Computed values

| formula | space group | theory | remark | magnetization M [μ_B/atom] |
|---|---|---|---|---|
| trigonal SrTa2O6 | P-31m | DFT-r2SCAN | - | 0.0 |
| triclinic In5SnSb3Te | P1 | r2SCAN+rVV10 | - | 0.0 |
| garnet Li3Lu3Te2O12 | - | DFT-HSE06 | - | 0.0 |
| cubic La8BiP6S | Fm-3m | DFT-PBEsol | - | 0.0 |
| orthorhombic AlVS4 | I222 | r2SCAN+rVV10 | - | 0.0 |
| orthorhombic CsGaBr4 | Pnma | DFT-r2SCAN | - | 0.0 |
| cubic CsVN2 | Fd-3m | DFT-r2SCAN | - | 0.0 |
| hexagonal NaTaSe2 | P63/mmc | DFT-r2SCAN | - | 0.0 |
| Pt2IrTe4 | R-3m | r2SCAN+rVV10 | - | 0.0 |
| K2LaC6S2 | P-3m1 | DFT-r2SCAN | - | 0.0 |
| tetragonal Sn2SbO6 | P42/mnm | DFT-r2SCAN | - | 0.0 |
| trigonal Sc2Zr3Te6 | P-31m | r2SCAN+rVV10 | the magnetic order is undecided | 0.0 |
| tetragonal Sr6CaBi2F10 | I4/mmm | DFT-r2SCAN | - | 0.0 |
| orthorhombic Ti2PoO6 | Pbcn | DFT-HSE06 | - | 0.0 |
| tetragonal BeP2 | P42/ncm | DFT-HSE06 | - | 0.0 |
| orthorhombic CaCd2(O2)3 | Pbca | r2SCAN0 | - | 0.0 |
| cubic TiAuGa | F-43m | DFT-r2SCAN | - | 0.0 |
| orthorhombic ZnAl2As2Te | Cmc21 | r2SCAN+rVV10 | - | 0.0 |
| SrCaVMoO6 | P21 | DFT-r2SCAN | - | 0.0 |
| rhombohedral CsK7Br2 | R-3m | DFT-r2SCAN | - | 0.0 |
| trigonal Na2Al4O7 | P-3 | DFT-PBEsol | - | 0.0 |
| KLiBa2Ir2O9 | P63/mmc | DFT-r2SCAN | the magnetic order is undecided | 0.0 |
| cubic Sc2IrZn | Fm-3m | DFT-PBEsol | - | 0.0 |
| rhombohedral Sb2Te2S | R3m | r2SCAN+rVV10 | - | 0.0 |